Computed values

Q: What does r2SCAN on r2SCAN+rVV10 geometries give for substitutional Al on the Ti site at the 180° domain wall lying in the (100) plane of tetragonal BaTiO₃ (a and b locked to those of SrTiO₃, defect with q = -1 at (0.5, 0.5, 0.5) (non-polar parent cell, fractional), A_wall = 65 Å² per defect, flat-wall switching path) (remark: not checked against measurements; uncorrected for its images' field, which can attract the wall)?
A: The barrier to the wall stepping through the defect in the more favorable direction is 0.196 eV, the migration barrier for the domain-wall step through the defect, harder direction is 0.196 eV, the largest overall uphill energy for the domain wall to get past the defect, easier of the two directions is 0.320 eV and the overall activation energy for the domain wall to cross the defect, harder direction is 0.320 eV.

Q: What does ωB97M-V/SMD//B3LYP-D4 give for the aqueous oxidation of the In-P bond of In(OH)2(H2O)-PH2 (a cluster model of InP) by HO2⁻ (3 further explicit waters, etchant at 1 mol/L, multistep oxidation) (remark: this method missed its lab check; B3LYP-D4 and ωB97M-V disagree, so the saddle may be misplaced; probably too high, as this functional overestimates saddles with a long O-O bond; the metal has fewer neighbors than in many solids, so may react far more easily than its film; the metal may hold too few waters; ωB97M-V's barriers on metals are below measured ones)?
A: The Gibbs free energy barrier at 25 °C (largest rise from the reactants or any preceding minimum) is 115.3 kJ/mol and the log10 of the reaction rate per bond in 1/s from the Eyring equation at 25 °C with 1 M etchant is -7.4.

Task: estimate the B3LYP-D4/C-PCM with 12 explicit outer waters result for [Cu(OH)₄]²⁻ in aqueous solution (square planar, doublet).
Answer: mean Cu–OH bond distance 1.966 Å, average number of HBs donated to the outer solvating waters 2.5 and average hydrogen-bond number ⟨NHB⟩ (donor: outer waters, acceptor: solute) 8

Task: estimate the r2SCAN molecular dynamics result for a struck Ge lattice atom in germanium in Fd3̄m, No. 227 (PKA coordinated by 4 Ge, 144-atom supercell, 0 K, recoil direction [-1 -0.48 0.9], 16° from the direction to a bonded neighbor, impact parameter 0.7 Å with the Ge atom 2.4 Å ahead, single trajectory, PKA energy 13.1 eV).
Answer: PKA displacement at t = 6.87 fs 0.40 Å, PKA displacement at t = 8.87 fs 0.51 Å, PKA displacement at t = 13.22 fs 0.73 Å, PKA displacement at t = 18.67 fs 0.93 Å, PKA displacement at t = 28.16 fs 1.09 Å and PKA displacement at t = 40.74 fs 1.19 Å